DFT results

We ran rev-vdW-DF2 on orthorhombic Ge2SSe (Pmc21, no. 26) and found that its lattice constant a is 3.786 Å, its lattice constant b is 4.352 Å, its lattice constant c is 10.78 Å, its density is 4.794 g/cm³, its mean distance to the nearest neighbour is 2.487 Å and its mean spacing of the layers is 5.388 Å.
We ran r2SCAN meta-GGA on Ti13Mo13SiC25 (R3) and found that its lattice constant a is 10.93 Å and its lattice constant c is 15.82 Å.
When Y_Ba in monoclinic BaZrAs2O8 (C2/m, no. 12) (1-in-4 replacement) is calculated with r2SCAN meta-GGA, the lattice constant a is 8.566 Å, the lattice constant b is 5.631 Å, the lattice constant c is 7.671 Å, the mean distance from the doped site to its 6 nearest neighbours is 2.383 Å and the change in volume per atom is -3.937 %.
We ran r2SCAN meta-GGA on Sb_Mo in beta-MoSi2 (P6222, no. 180) (1-in-9 replacement) and found that its lattice constant a is 4.675 Å, its lattice constant c is 6.608 Å, its mean distance from the doped site to its 10 nearest neighbours is 2.762 Å and its change in volume per atom is 4.458 %.
We ran GGA-PBEsol on rhombohedral Mn2Fe4Ni (R-3m, no. 166) and found that its lattice constant a is 2.419 Å, its lattice constant c is 41.71 Å, its density is 9.238 g/cm³, its mean distance to the nearest neighbour is 2.383 Å and its shortest distance between two atoms is 2.374 Å.
When F substituting for O (site 1 of 2) in NaCoNi2O6 (C2/m) (1 in 30) is calculated with HSE06 hybrid DFT, the lattice constant a is 4.801 Å, the lattice constant b is 8.322 Å, the lattice constant c is 5.897 Å, the mean distance from the doped site to its 3 nearest neighbours is 2.021 Å and the change in volume per atom is 0.610 %.
When tetragonal CrNi14Ga (P4/mmm, no. 123) is calculated with r2SCAN meta-GGA, the lattice constant a is 4.959 Å and the lattice constant c is 7.030 Å.
When Y substituting for Sc in Sc2MnS4 (I41/amd) (1 in 8) is calculated with GGA-PBEsol (remark: not the ground state), the lattice constant a is 7.438 Å, the lattice constant c is 10.50 Å, the mean distance from the doped site to its 6 nearest neighbours is 2.684 Å and the change in volume per atom is 1.654 %.
We ran HSE06 hybrid DFT on vanadium at the Hf position in tetragonal HfO2 (12.5% V-doped) and found that its lattice constant a is 3.570 Å, its lattice constant c is 5.101 Å, its mean distance from the doped site to its 4 nearest neighbours is 1.842 Å and its change in volume per atom is -1.973 %.
We ran HSE06 hybrid DFT on monoclinic Ga2S2Te (Cc, no. 9) and found that its lattice constant a is 11.63 Å, its lattice constant b is 7.093 Å, its lattice constant c is 7.492 Å, its density is 4.171 g/cm³, its mean distance to the nearest neighbour is 2.320 Å and its β of the conventional cell is 121.4 °.
We ran r2SCAN meta-GGA on filled skutterudite ThRu4P12 and found that its lattice constant a is 8.074 Å. As measured, it has a = 8.046 Å (filled skutterudite).
We ran HSE06 hybrid DFT on monoclinic LuSeO3F (P21/m, no. 11) and found that its lattice constant a is 4.329 Å, its lattice constant b is 6.915 Å and its lattice constant c is 6.499 Å.